DFT results

* Ca-Au-Ga-Al compound CaAu2GaAl (I-4m2), (1 0 0) surface, 6.2 Å film: HSE06 vacuum work function 3.74 eV
* strontium palladium phosphide (Sr2Pd5P2) (P4/mmm), La_Sr (16-fold site), 1 in 8: r2SCAN substitution energy E_sub -0.95 eV
* ordered Mg0.75Cd0.25Se0.25Te0.75 (Amm2): r2SCAN volume per atom 32.2 Å3/atom
* Pb3SSeTe (C2/m), (100) surface, 13.0 Å film: PBEsol computed direct band gap 0.658 eV
* zirconium molybdenum silicide (Zr3MoSi2) (Pmc21), Cr_Mo, 1 in 4: r2SCAN DOS within ~0.4 eV of EF 0.636 states/eV per atom, spin polarisation near the Fermi level 1.07 %, net spin magnetisation per cell 0.303 Bohr magnetons, largest single-site spin moment (m_max) 2.971 Bohr magnetons
* Ba-Sr-Zn compound Ba2Sr2Zn, film, in (001) orientation,, about 13 Å thick (on the ordered crystal's own axes), with Ca for the outermost Sr: r2SCAN vacuum work function 2.86 eV
* TlCdFBr2 (P21/m): r2SCAN+rVV10 E_f -1.54 eV/atom
* barium platinum germanide (BaPt4Ge12) (Im-3): SOGGA DOS within ~0.4 eV of EF 0.490 states/eV per atom
* Ag-Sn compound Ag5Sn (R32), Pb_Ag (next to 10 Ag and 2 Sn), 1 in 20: N12 DOS within ~0.4 eV of EF 0.281 states/eV per atom
* lanthanum ruthenium germanide (LaRuGe) (P4/nmm), (1 0 0) surface, 4.3 Å film: r2SCAN computed band gap 0.00 eV
* B4P2AsSb (Pmm2), Ge_B (next to 2 P and 2 Sb), 1 in 16: r2SCAN lattice constant a 3.393 angstrom, b-axis lattice constant 6.862 angstrom, cell length c 4.836 angstrom, average of the 4 shortest interatomic distances from the doping site 2.370 angstrom, volumetric strain based on volume per atom 3.425 %
* Sr-Pt-Ga-Sn compound Sr2Pt4Ga3Sn (P-4m2), Sn_Pt^0 (site 3 of 3), 30-atom cell: HISS DOS within ~0.4 eV of EF 0.320 states/eV per atom
* barium strontium bismuth oxide (Ba2Sr4Bi3O2) (I4/mmm): HSEsol DOS within ~0.4 eV of EF 0.482 states/eV per atom
* Co-Ni-Cu compound Co3Ni4Cu (P4mm): PBEsol+DMFT largest paramagnetic-state d-shell local moment at long times 1.052 Bohr magnetons, max. instantaneous d moment 1.674 Bohr magnetons
* ordered TiSi0.75Ge0.25 (P2/m), V_Ge^0, 32-atom cell: r2SCAN+D3(BJ)-ATM DOS within ~0.4 eV of EF 0.609 states/eV per atom
* Zr-Pt-Al-Ga compound Zr3Pt3Al2Ga (Amm2): r2SCAN (remark: doubtful: it relaxed to a cell whose proportions differ from the given one's by over 8%) E_f -1.11 eV/atom
* strontium lead germanide (Sr2PbGe2) (Cmmm), O_i^0, 30-atom cell: r2SCAN+rVV10 DOS within ~0.4 eV of EF 0.340 states/eV per atom
* MgCu5O8 (I-4m2), Au substituting for Cu (4-fold site), 1 in 10: PBEsol (remark: not the ground state) substitution energy E_sub 2.16 eV
* cuprous nitride (Cu3N) (Pm-3m), Mg_Cu, 1 in 24: HSE06 computed widest gap in the density of states around EF 0.811 eV, computed energy separation between the highest filled and lowest empty states 0.000 eV; vs expt.: undoped Cu3N (anti-ReO3, Pm-3m): optical gap = 1.92 eV (UV-vis absorption)
* potassium lithium lutetium antimonide (KLi2LuSb2) (C2/m): PBEsol computed band gap 0.51 eV
* Sr2MgGa3Sn4 (P-4m2), neutral Sr-on-Sn antisite (site 2 of 3), 30-atom cell, from the pure elements: MACE-MPA-0 (machine-learned potential) (remark: doubtful: it relaxed to a cell whose proportions differ from the given one's by over 8%) E_form -0.33 eV
* Fe2CrCSn (P4/mmm), Fe_Cr^0, 30-atom cell: HSE06 DOS within ~0.4 eV of EF 0.344 states/eV per atom, spin polarisation near the Fermi level -22.56 %, net spin magnetisation per cell 45.88 Bohr magnetons, largest single-site spin moment (m_max) 2.807 Bohr magnetons
* scandium telluride (ScTe4) (P4/mcc), (1 0 1) surface, 9.7 Å film: HSE06 ionization potential 5.40 eV
* sodium fluoride (NaF3) (R-3m), (11-20) surface, 3.7 Å film: HSE06 mean nearest-neighbour distance 1.805 angstrom, extent of the slab's atomic coordinates along the surface normal 2.074 angstrom, minimum interatomic distance 1.674 angstrom
* GaTeSiAs (P3m1), freestanding sheet, 4 layers: r2SCAN+D4 (remark: doubtful) computed band gap 0.30 eV
* barium lead niobium oxide (Ba3Pb2Nb4O15) (P3m1): PBEsol volume per atom 13.9 Å3/atom
* Sr3Sn2O7 (Cmcm), Rb substituting for Sr (5-fold site), 1 in 6: PBEsol substitution energy E_sub 4.91 eV
* ordered Cd0.25Zn0.75S0.5Te0.5 (P3m1), Se_Te (site 1 of 2), 1 in 8: LDA (remark: doubtful: it includes the strain energy of another functional's geometry) substitution energy E_sub -0.59 eV
* 1T-HfTe2 (P-3m1): r2SCAN+D3(BJ) DOS within ~0.2 eV of EF 0.158 states/eV per atom, mean magnitude of the group velocity on the Fermi surface 3.666 10⁵ m/s
* V3Te2 (I4/mmm), sheet, 3 layers: PBEsol+DMFT largest paramagnetic-state d-shell local moment at long times 0.249 Bohr magnetons, max. instantaneous d moment 1.937 Bohr magnetons, mass enhancement m*/m 1.300
* tantalum platinum telluride (TaPtTe5) (P21/m), Ta_i^0, 28-atom cell, from the pure elements: LDA (remark: doubtful: it includes the strain energy of another functional's geometry) E_form 2.12 eV
* InGa2Al2P5 (Cm), neutral Ga vacancy (site 1 of 2), 30-atom cell: PBEsol computed widest gap in the density of states around EF 1.358 eV, computed energy separation between the highest filled and lowest empty states 0.000 eV